DFT results

- RbThBS4 (P21/m): DFT (r2SCAN) number of 3p electrons per sulfur atom in filled states 4.5, DOS-weighted average of E − E_VBM over occupied S 3p states -2.12 eV
- Y3Mg4Ni4 (Immm): DFT (r2SCAN) volume-normalised absorption cross-section of a small spherical particle in water over 400–700 nm 18 μm²/μm³, volume-normalised absorption cross-section of a small spherical particle in water over 700–1350 nm 4.6 μm²/μm³
- Y3Cu (Pnma): DFT (r2SCAN) ⟨q_Bader⟩(Y) 0.85 e, ⟨q_Bader⟩(Cu) -2.54 e
- Ru2Ir (Cm): DFT (r2SCAN) formation energy from the elements -0.05 eV atom⁻¹
- PdZn8 (I4/mmm): DFT (r2SCAN) density of states at the Fermi level 0.19 per eV per atom
- PtPTe (Pbcn): r²SCAN+rVV10 calculated direct band gap with SOC 1.14 eV
- ZrPtAuZn (F-43m): DFT (r2SCAN) plasma energy ħω_p 5.97 eV, root-mean-square Fermi velocity 6.82 ×10⁵ m/s, ρ0λ product 9.73 ×10⁻¹⁶ Ω m²
- Zr2CoGe2 (C2/m): DFT (r2SCAN) shear elastic modulus 88.8 GPa, Young modulus 222 GPa, Poisson's ratio σ 0.25, mass per unit volume 7.60 g/cc, hydrostatic bulk modulus 147 GPa, elastic anisotropy index Aᵁ 0.14